Computed values

Experimentally, the (110) surface of GaP (F-43m) has a surface energy of 0.94 J/m² ((110) face, fracture energy, fracture experiments). Within PBEsol+D3, a (110)-oriented surface of GaP (gallium phosphide) (t_film = 7.7 Å) is found to have a specific surface energy of 1.03 J/m^2.